First-principles data

anti-post-perovskite V3PN by DFT-r2SCAN => density of states within about 0.2 eV of the Fermi energy 0.655 states/eV per atom
Sc4Ru3Fe (I4/mmm), (100) surface, 11.2 Å film by r2SCAN+rVV10 => magnetic moment 0.4 μB/atom